Task: estimate the HSE06 (partly with r2SCAN force constants) + T-matrix and Boltzmann transport result for a Cl-for-C substitution (Cl_C) in zinc-blende SiC (charge state +1, free-carrier scattering neglected, defect concentration 1 × 10²⁰ cm⁻³) (remark: the same calculation in r2SCAN missed its lab check on dopants that give free carriers; may not be converged in the phonon mesh; from a small supercell, whose images affect the defect strongly).
Answer: phonon thermal conductivity at room temperature with the defect's mass mismatch but unchanged force constants 388 W m⁻¹ K⁻¹

Q: What does r2SCAN ΔSCF give for a Li-for-In substitution (Li_In) in bixbyite In2O3 (charge -2, on the In site with 6 O at 2.13 to 2.23 Å, atom: O with 1 Li at 2.06 Å and 3 In at 2.13 to 2.17 Å, 2.1 Å from the defect) (remark: such values missed their lab check)?
A: The O 1s binding energy shift with respect to the pristine bulk is -1.29 eV, the O 1s initial-state CLS vs. defect-free bulk is -1.33 eV and the ΔE_B(O 1s) due to final-state effects (vs. the pristine host) is 0.04 eV.

Q: What does rev-vdW-DF2 give for the Al(CH3)F2/Ru(0001) adsorption system (remark: this method missed its lab check on binding energies; some starts fell apart, so it may be short-lived)?
A: The Gibbs adsorption energy within the harmonic approximation at 200 °C and 10 Pa is -0.12 eV, the Gibbs adsorption energy within the harmonic approximation at 300 °C and 10 Pa is 0.14 eV and the Gibbs adsorption energy within the harmonic approximation at 400 °C and 10 Pa is 0.40 eV.

Q: What does CCSD(T)//ωB97X-D3(BJ) give for gaseous FeOCl2 (name: dichlorooxoiron) (remark: not checked against measurements)?
A: The vertical IE is 10.86 eV, the AIE (cation rearranges) is 10.34 eV, the EA_ad is 4.11 eV and the vertical detachment energy of the anion is 4.62 eV.

Task: estimate the binary-encounter-Bethe (BEB) theory on Hartree-Fock orbitals with an ωB97M-V threshold result for gaseous AuI (name: gold monoiodide) (remark: not checked against measurements; its ionization threshold is unsure; Hartree-Fock's electronic state may differ from DFT's).
Answer: total ionization cross section at an incident electron energy of 10 eV 0.530 Å², total ionization cross section at an incident electron energy of 12 eV 1.78 Å², total ionization cross section at an incident electron energy of 15 eV 3.59 Å², total ionization cross section at an incident electron energy of 20 eV 6.36 Å², total ionization cross section at an incident electron energy of 30 eV 9.49 Å² and total ionization cross section at an incident electron energy of 50 eV 11.4 Å²

Task: estimate the r2SCAN-D4//PBE0-D3(BJ) result for the gas-phase reaction Ba(OiPr)2 → BaH(OiPr) + Me2CO (remark: not checked against measurements).
Answer: molar enthalpy of reaction, Δ_rH_m, at 298 K 217.1 kJ mol⁻¹

Task: estimate the a collision-limit estimate on ωB97M(2)//PBE0-D3(BJ) result for the gas-phase reaction ScCl2(SMe) → ScCl2 + SMe (remark: not checked against measurements).
Answer: maximum possible log10 k∞ at 200 °C, k∞ in s⁻¹ -20.9, maximum possible log10 k∞ at 300 °C, k∞ in s⁻¹ -14.1 and maximum possible log10 k∞ at 400 °C, k∞ in s⁻¹ -9.3

Q: What does ωB97M-V//ωB97X-D3(BJ) give for the gas-phase bond fission of SiCl2BrI yielding SiClBrI + Cl (remark: not checked against measurements)?
A: The bond strength (BDE, 0 K) is 4.55 eV.

Q: What does PBEsol give for the band of the C-H stretch of CH3 bonded to O (mixed with the antisymmetric C-H stretch of CH3 bonded to O; one mode per cell) at the reacting site after the step N-H* + Hf(OMe)4 → N-Hf(OMe)3* + MeOH on β-Si3N4(0001) with 6.0 NH2 and 6.0 NH per nm² (1.5 nm² cell) (remark: not checked against measurements; the product may have lower forms)?
A: The infrared intensity I_⊥ (per cell, field perpendicular to the surface plane) is 6.5 km/mol.

Task: estimate the ωB97M(2) with measured sublimation enthalpies and rev-vdW-DF2's formation energy of the solid result for the reaction NbH3Cp2(g) + 2 SiCl4(g) + 23/6 H2(g) → NbSi2(s) + CpH(g) + 5/3 CH3CCH(g) + 8 HCl(g) (remark: the same calculation in ωB97M-V missed its lab check).
Answer: ΔH(298 K) of reaction 7.32 eV

Task: estimate the r2SCAN+rVV10 result for an N atom (bonded to 2 C and Si, and to Hf of the surface; one of 2 alike) of intact adsorbed SiMe2(NMe2)2 on HfO2(-111) (monoclinic, fluorinated, F coverage 18.3 nm⁻²) (at a coverage of 0.76/nm²) (remark: the surface is metastable, as it has a lower form; a bond of the surface opens).
Answer: r(N-C) 1.49 angstrom, r(N-Si) 1.78 angstrom, r(N_ads–Hf_surf) 2.46 angstrom and vertical position with respect to the top non-H surface atom prior to adsorption 1.8 angstrom

Q: What does detailed balance with unit sticking on r2SCAN+rVV10//rev-vdW-DF2 give for adsorbed SiBr4 on Si–Ti-terminated C54-TiSi2(131) (lattice constants ordered a < b < c) (remark: the same calculation in rev-vdW-DF2 missed its lab check on binding energies; a pose with a barely broken bond is lower; some starts fell apart, so it may be short-lived)?
A: The log10 of the desorption rate constant in s⁻¹ at 200 °C is 7.4, the log10 of the desorption rate constant in s⁻¹ at 300 °C is 8.7 and the log10 of the desorption rate constant in s⁻¹ at 400 °C is 9.7.

Q: What does r2SCAN give for an O atom (bonded to 3 In and 1 Zn; 2.83 Å from the defect) at an O vacancy (charge +2; the missing O was bonded to 2 In and 1 Zn; nearest metals In at 2.1 Å, Zn at 2.2 Å, In at 2.6 Å, In at 3.3 Å and In at 3.4 Å) in amorphous multicomponent oxide with In, Ga and Zn cations in a mole ratio of 10:1:1 (remark: such values missed their lab check; a learned potential made the glass)?
A: The C_Q(¹⁷O) is 1.57 MHz and the asymmetry parameter of the nuclear quadrupole interaction is 0.26.

Q: What does transition-state theory with Eckart tunneling on ωB97M-V//ωB97X-D3(BJ) give for the gas-phase oxidative addition RhCl(CO)2 + CH3CH2I → Rh(C2H5)ClI(CO)2 (remark: this method missed its lab check on rates; may be far slower at low pressure; backside and radical paths weren't searched)?
A: The log10 of the high-pressure-limit rate constant (cm³ molecule⁻¹ s⁻¹) at 100 °C is -17.7, the log10 of the high-pressure-limit rate constant (cm³ molecule⁻¹ s⁻¹) at 200 °C is -17.2, the log10 of the high-pressure-limit rate constant (cm³ molecule⁻¹ s⁻¹) at 300 °C is -16.8 and the log10 of the high-pressure-limit rate constant (cm³ molecule⁻¹ s⁻¹) at 400 °C is -16.6.

Q: What does r2SCAN give for S segregant at the N-terminated Ir(111)/TiN(111) coincidence interface (solute replacing the most open Ir atom, one per 1.02 nm², 16:13 surface-cell coincidence, 13.9° rotation, strain on TiN 0.8% and 0.8%) (remark: not checked against measurements; an idealized interface, with no sites tried inside the TiN; the solute relaxes over 1 Å off that site)?
A: The E_seg vs. substitutional solute in bulk Ir (E_seg < 0: segregation favored) is -2.56 eV.

Q: What does r2SCAN give for an O atom (bonded to 1 In, 1 Ga and 2 Zn; 2.86 Å from the defect) at an O vacancy (charge 0; the missing O was bonded to 1 In, 1 Ga and 1 Zn; nearest metals In at 1.1 Å, Zn at 1.8 Å, Ga at 2.9 Å, Zn at 3.1 Å and Zn at 3.3 Å) in amorphous In-Ga-Zn oxide (In:Ga:Zn = 1:1:4) (remark: not checked against measurements; a learned potential made the glass; with the core hole its sign may differ)?
A: The initial-state O 1s core-level binding energy shift relative to the O average in the defect-free film is 0.36 eV and the initial-state O 1s core-level shift (CLS) from the same atom's binding energy in the pristine structure is 0.15 eV.